a-In-Zn-O (cation ratio In:Zn = 1:1), In atom (with a share of the trapped electrons; neighbours O at 2.13, 2.14, 2.19 and 2.33 Å; nearest metal In at 2.92 Å; 2.01 Å from the defect) at an O vacancy (charge 0; the missing O was bonded to 4 In; nearest metals In at 1.4 Å, In at 2.0 Å, In at 2.4 Å, In at 2.5 Å and Zn at 3.3 Å) by r²SCAN ΔSCF (remark: not checked against measurements; a learned potential made the glass) -> In 3d chemical shift in binding energy, referenced to the average of all In sites in the defect-free film 0.07 eV
clean hexagonal La2O3(0001) after uptake of 11.6 HF/nm², reaction HF(g) → HF(surface, split or whole), 1.20 nm² cell by rev-vdW-DF2//r²SCAN+rVV10 (remark: not checked against measurements; a rebuilt layer, which a real surface needn't reach) -> mean energy change of the reaction on going from zero to this coverage -2.04 eV, avg. reaction energy, initial coverage 7.5 nm⁻², final coverage as stated -1.41 eV
ZrO2(-111) (monoclinic, hydroxylated, bridging OH at 4.5 nm⁻²), O atom (bonded to C and Hf, and to Zr of the surface) of intact adsorbed Hf(MeCp)2Me(OMe), coverage 0.75 per nm² by PBEsol ΔSCF on r²SCAN+rVV10 geometries (remark: not checked against measurements) -> core-level O 1s binding-energy shift (relative to O bonded to C and Hf in gaseous Hf(MeCp)2Me(OMe)) -0.71 eV
argon volume diffusion in crystalline fcc rhodium by DFT (PBEsol) (remark: the same calculation in r2SCAN missed its lab check) -> relative energy of substitutional Ar, referenced to the most stable Ar state there 0.00 eV, E(Ar_Rh + V_Rh pair) − E(most stable Ar state there) 0.62 eV
a-SiO2 with 4.1 surface OH sites per nm², band of the rock of CH3 bonded to O (6 modes per cell) at the reacting site after the step O-H* + Si(nPr)(OMe)3 → O-Si(OMe)3* + C3H8, 1.5 nm² cell by r²SCAN+rVV10 (remark: such values missed their lab check in r2SCAN+rVV10; one small patch, and a learned potential made the glass; the product may have lower forms) -> ω_harm (lowest mode of the band) 1174 cm⁻¹, max. harmonic freq. in the band 1208 cm⁻¹
amorphous In-Ga-Zn oxide (In:Ga:Zn = 2:1:3), 12 O atoms (those within 4 Å of the defect) at an O vacancy (charge +2; the missing O was bonded to 2 In and 1 Zn; nearest metals Zn at 2.1 Å, In at 2.4 Å, In at 2.8 Å, Zn at 3.1 Å and Zn at 3.1 Å) by DFT (r2SCAN) (remark: not checked against measurements; a learned potential made the glass; includes a lasting rearrangement of the glass; without the cell's charged background, about 0.2 eV higher per unit of positive charge) -> mean initial-state O 1s core-level shift (CLS) in binding energy vs. the same atoms without the defect 0.17 eV
amorphous In-Zn oxide (In:Zn = 5:1), In atom (bonded to 6 O; 2.62 Å from the defect) at an O vacancy holding two H (charge +2; as one H on metal and a hydroxyl; the missing O was bonded to 2 In and 1 Zn; nearest metals Zn at 1.9 Å, In at 2.3 Å, In at 2.5 Å, Zn at 2.7 Å and In at 3.4 Å) by LAK on r²SCAN geometries (remark: such values missed their lab check, which had only other elements; a learned potential made the glass) -> ¹¹⁵In C_Q -318 MHz
aqueous reaction Si(NH2)3(NHSi(OH)3) + H3PO4 → Si(NH2)4 + Si(OH)3(OP(O)(OH)2), undissociated molecules at 1 mol/L in pure water, no explicit solvent by DLPNO-CCSD(T)/CBS//B3LYP-D4 plus ωB97M-V/SMD solvation (remark: checked against only a few measurements) -> ΔG at 25 °C -26.9 kJ mol⁻¹
clean Mo(110) surface, band of the C-C stretch of CH2 bonded to C and two Mo (mixed with the wag of CH2 bonded to C and two Mo; one mode per cell) at the reacting site after the step Et* → CH2=CH2* + H* (earlier: Et is adsorbed alone), 1.1 nm² cell by DFT (PBEsol) (remark: the product may have lower forms) -> average bond length for the stretching mode 1.499 Å
amorphous SiO2 on an amorphous InGaZnO4 substrate, O atom (bonded to 2 Ga at 1.81 to 1.85 Å and 2 Zn at 2.18 to 2.27 Å; 3.3 Å from the defect's centre; 3.5 Å into the amorphous InGaZnO4 from the interface) at an O vacancy with added Cl (charge +1; 2.5 Å into the amorphous InGaZnO4 from the interface) in a stack by r²SCAN ΔSCF on HSE06 geometries (remark: atoms' shifts narrowly missed their lab check; one small model of the interface; includes a wider rearrangement of the stack) -> change in the same atom's O 1s binding energy on introducing the defect 0.45 eV
Ir_5 cluster on the clean m-WO3(001) surface, unreacted with the surface by r²SCAN+rVV10 (remark: this method missed its lab check; the flat form isn't level) -> energy change on going from the flat-lying to the heaped or upright form -1.16 eV
Co1 Si2 (space group Fm-3m), randomly placed Ag atoms on Co sites, 2.9 per 100 lattice sites, or 9% of the Co sites by DFT (PBEsol) -> root-mean-square displacement of atoms from their ideal lattice positions 0.10 Å, max. principal strain vs. ideal crystal of equal volume, any cell, ±2 % points 0.5 %